Task: estimate the r2SCAN+rVV10 result for the Ag monomer at an A step (square microfacet) on Re(0001).
Answer: distance to the nearest Re atom at the step's foot 2.79 angstrom, Bader atomic charge at the step foot -0.10 e and size of the Hirshfeld local spin moment at the step foot 0.00 μ_B